DFT results

With GGA-PBEsol, we obtain for ordered Hg0.5Mg0.5Se (space group Pmc21, orthorhombic) ((001) in-plane biaxial strain of +3.6%) a calculated E_g of 0.49 eV.
With HSE06, we obtain for NNbTi (space group P31m, trigonal) (in the unit cell of NbVN) a calculated E_g of 0.00 eV.
Calculations on AlSbTeZn (space group R3m, rhombohedral) (uniaxially strained by -2% along [1-100]) with LC-ωPBE yield a calculated E_g of 6.19 eV.
Calculations on MgO6V2 (space group C2/m, monoclinic) with r²SCAN yield a calculated E_g of 2.95 eV.
With GGA-PBEsol, we obtain for NbAl (space group P4/nmm) a calculated E_g of 0.00 eV.
Calculations on RuSiY (space group P4/nmm, tetragonal) with PBEsol+DMFT yield a calculated E_g of 0.00 eV.
With r²SCAN, we obtain for LuInV2O8 (space group I-4m2) a calculated E_g of 3.09 eV.
Calculations on GeInSbSe (space group P3m1) with r2SCAN+rVV10 yield a calculated E_g of 0.41 eV.
Calculations on 3R-CuLaO2 (uniaxially strained by +3% along [11-20]) with WC yield a calculated E_g of 2.28 eV.
Calculations on Ag2CdGeSe4 (space group I-42m, tetragonal) (in the unit cell of Ag2CdSnSe4) with HSE06 yield a calculated E_g of 0.77 eV.
With TPSS, we obtain for In2N4ScY (space group I-4m2, tetragonal) ((001) in-plane biaxial strain of +3%) a calculated E_g of 1.25 eV.
Calculations on PbTe (space group P63/mmc, hexagonal) with GAM yield a calculated E_g of 0.22 eV. In experiments on PbTe (rock salt, Fm-3m), the band gap is 0.31 eV (300 K).
With HSE06, we obtain for ordered Zn0.5Cd0.5Se0.5Te0.5 (space group R3m, rhombohedral) a calculated E_g of 0.81 eV.
With HSE12s, we obtain for Cs4Mg2Cd2As3P (space group Fmm2) a calculated E_g of 1.35 eV.
Calculations on ordered V2Si0.25Ge0.75 (space group P422, tetragonal) with r²SCAN yield a calculated E_g of 0.00 eV.
Calculations on ClH3Si (space group Cmc21, orthorhombic) (at 4 GPa) with rVV10 yield a calculated E_g of 4.82 eV.
Calculations on AgBHg2Se4 (space group I-4, tetragonal) (under biaxial strain of +1.6% in the (001) plane, other dimensions fixed) with HSE06 yield a calculated E_g of 0.56 eV.
Calculations on SrNbP2O8 (space group C2/m) with HSE06 yield a calculated E_g of 0.00 eV.
Calculations on GeIn2MgN4 (space group I-42m, tetragonal) ((100) in-plane biaxial strain of -1%) with RS-DDH yield a calculated E_g of 2.11 eV.
With GGA-PBEsol, we obtain for Y3Au2Ga (space group P4/mmm) (+1.5% uniaxial strain along [100]) a calculated E_g of 0.00 eV.
Calculations on Au4SbSn (space group P4mm, tetragonal) with GGA-PBEsol yield a calculated E_g of 0.00 eV.
With HSE06, we obtain for Na4GaICl4 (space group C2/m) a calculated E_g of 4.59 eV.
Calculations on ordered Cd0.75Zn0.25Se0.25Te0.75 (space group R3m, rhombohedral) with LDA yield a calculated E_g of 0.19 eV.
Calculations on HfTi2S6 (space group P-31m) (-1.5% biaxial strain in the (0001) plane) with HSE06+D3(BJ) yield a calculated E_g of 0.63 eV.